First-principles data

According to DFT (PBEsol), Li8Cu (I4/mmm) has a formation energy of 0.03 eV/atom. According to DFT (PBEsol), Ag4InGa5 (Cm) has a formation energy of 0.04 eV/atom. According to LAK, TiPtNiZn (I-4m2) (remark: doubtful: it includes the strain energy of another functional's geometry) has a formation energy of -0.63 eV/atom. According to PET-OMAD-S (machine-learned potential), BAl6P2As5 (Imm2) has a formation energy of -0.32 eV/atom. According to RPA@r2SCAN, MgLi2F4 (Cmmm) has a formation energy of -3.37 eV/atom. According to rSCAN, Cs3H2F (Cmcm) (remark: doubtful: it includes the strain energy of another functional's geometry) has a formation energy of -1.09 eV/atom. According to PET-OMat-S (machine-learned potential), In3Hg2Au3Se8 (P-4) has a formation energy of -0.28 eV/atom. According to TM, C4H5N3O5 (P-1) (remark: doubtful: it includes the strain energy of another functional's geometry) has a formation energy of -0.48 eV/atom. At the DFT (r2SCAN) level, Ti4C2PSe (P-6m2) shows a formation energy of -1.21 eV/atom. At the AM05 level, AlVO4 (I41/amd) (remark: doubtful: it includes the strain energy of another functional's geometry) shows a formation energy of -2.43 eV/atom. According to rVV10, Pu4BiSb3 (Pm-3m) has a formation energy of -0.69 eV/atom. At the RPA@r2SCAN level, FeBeSi (I4mm) shows a formation energy of -0.31 eV/atom.